Simulation summary

* Ag2SiTe3 (Imm2, orthorhombic), -1.5% uniaxial strain along [100]: HSE06 hybrid DFT computed band gap 0.00 eV
* BaZrPbO5 (C2/c, monoclinic), +1% biaxial strain in the (100) plane, other dimensions held: HSE06 hybrid DFT computed band gap 2.67 eV
* TiV2Ta3Ge3 (Amm2), +4.5% shear strain between [001] and [100]: GGA-PBEsol computed band gap 0.00 eV
* cubic indium nitride, +2.25% shear strain between [110] and [001]: r2SCAN+D3(BJ) computed band gap 0.00 eV; vs lab value: unstrained InN (zincblende, F-43m): band gap 0.61 eV (direct)
* Pt3HfTeSe7 (P3m1), at 1 GPa: rev-vdW-DF2 computed band gap 0.00 eV
* LaIrSbO6 (P-31m, trigonal): GGA-PBEsol computed band gap 0.00 eV
* C4H9N (P2_1/c, monoclinic), +4.5% shear strain between [100] and [010]: CAM-B3LYP (remark: doubtful: the cell may not be fully relaxed) computed band gap 8.68 eV
* hcp argon: RS-DDH computed band gap 14.12 eV; vs lab value: Ar (fcc, Fm-3m): band gap 14.19 eV
* MgMoN2 (P6_3/mmc, hexagonal): PBE0@PBE computed band gap 1.96 eV
* Cd4MgHgBe2Te8 (Imm2, orthorhombic), +1.2% shear strain between [001] and [010]: HSE06 hybrid DFT computed band gap 1.69 eV
* BaCuTe2 (P4/nmm, tetragonal), +1% biaxial strain in the (001) plane, other dimensions held: HSE06 hybrid DFT computed band gap 0.00 eV
* C7H3F2As (P21/m), at 2 GPa: HSE06+D3 computed band gap 2.76 eV
* RbPbCl3 (rubidium lead trichloride) (R-3c, rhombohedral), on the lattice of RbPbBr3: DD-RSH-CAM computed band gap 4.79 eV
* HgF (mercurous fluoride) (I4/mmm, tetragonal), at 1.5 GPa: GW (G0W0 from r2SCAN) computed band gap 3.21 eV
* InGa2Al3N6 (P3m1, trigonal), -1.5% biaxial strain in the (0001) plane: PBE0@PBE computed band gap 2.93 eV
* Pd4Cu (I4/m, tetragonal): r2SCAN meta-GGA computed band gap 0.00 eV